interstitial hydrogen in amorphous indium gallium zinc oxide (In:Ga:Zn = 5:1:3) / HSE06 (remark: a learned potential made the glass; the activation energy is too high, to judge by measurements) / SD across samples of the long-range migration barrier (from the deepest site), charge +1: 0.18 eV
monoclinic HfO₂ in P2₁/c, no. 14, Al_Hf–Sc_Hf, charge -1, spin 1/2, about C1 symmetry, nucleus: Hf with 7 O at 2.03 to 2.28 Å, 3.68 Å from the atom with the most spin / PBEsol on HSE06 geometries (remark: this charge is never the stable one) / site spin magnetisation (Voronoi-cell integration): 0.003 electrons
clean Si(001)-2×1 terminated by a monolayer of As, reaction S (adatom) + As (top layer) → S (top layer) + As (adatom) (incorporation of an adatom), surface cell area 2.36 nm² / rev-vdW-DF2//r2SCAN+rVV10 (remark: not checked against measurements; includes a rearrangement of the surface) / energy change on incorporation (negative if favorable): 0.50 eV
reaction Ir(cod)(Cp)* + H* → Ir(cod)* + CpH* on Ir(211), cod: 1,5-cyclooctadiene / optB88-vdW//rev-vdW-DF2 (remark: the same calculation in rev-vdW-DF2 missed its lab check; an adsorbate's ring lies on the surface, and has nearly left its metal; the saddle is only one stage's, and another may be higher; the barrier may be far too high, as the path may not begin at the reactant's lowest pose; DFT didn't follow the whole path) / ΔE‡ from the separately adsorbed reactants: 2.72 eV
a 6-atom Bi cluster on bare GaAs(110), unreacted with the surface / HSE06+D3(BJ)//r2SCAN+rVV10 (remark: the same calculation in r2SCAN+rVV10 missed its lab check) / E(heaped or upright) − E(flat-lying): -0.33 eV
reaction of OH⁻(aq) with the low-k SiOCH model cluster Si(CH₃)(OH)₂-OSiH₃ that cleaves the Si–O bond, without additional explicit water molecules, etchant 1 mol L⁻¹, associative route / ωB97M-V/C-PCM//B3LYP-D4 (remark: this method missed its lab check; with so few waters the barrier may be far off) / Gibbs free energy barrier at 25 °C (largest rise from the reactants or any preceding minimum): 53.2 kJ mol⁻¹ / log10 of the Eyring rate constant per bond (s⁻¹) at 25 °C and 1 M etchant: 3.5
adsorbed Zn monomer at a type-B step (triangular microfacet) on Ru(0001) / r2SCAN+rVV10 (remark: this method missed its lab check on barriers; the program warned about an electronic state; the slab's magnetism may be an artefact) / Ea for hopping on the upper terrace: 0.104 eV / descent saddle-point energy for the hop mechanism, relative to the upper-edge adsorption site: 0.467 eV / additional step-edge barrier for hopping down, taken as descent saddle energy minus terrace saddle energy: 0.479 eV
H-terminated 3C-SiC(001)-(2×1), reaction NH2(g) + H* → NH3(g) (abstraction by a radical) at a surface Si atom, surface cell area 1.52 nm² / transition-state theory on rev-vdW-DF2//r2SCAN+rVV10 (remark: r2SCAN+rVV10 missed its lab check on barriers; a higher saddle may lie on the way) / log10 of the rate in s⁻¹ per unoccupied site for gas-phase reactant at 1 Torr crossing the barrier at 1100 °C: 4.7 / log10 of the rate in s⁻¹ per unoccupied site for gas-phase reactant at 1 Torr crossing the barrier at 1350 °C: 4.7 / log10 of the rate in s⁻¹ per unoccupied site for gas-phase reactant at 1 Torr crossing the barrier at 1600 °C: 4.8